DFT results

At the rev-vdW-DF2 level, an ordered monolayer of the thiol C7H8S (R-SH → RS* + ½ H2, R = benzyl) on adsorbate-free Cu(111) surface (areal density 3.64 nm⁻², 1-molecule supercell) (remark: this kind of calculation missed its lab check; without the metal adatoms that real thiolates bind; such tilts were far too large) shows a tilt of the tails from the surface normal of 51 degrees.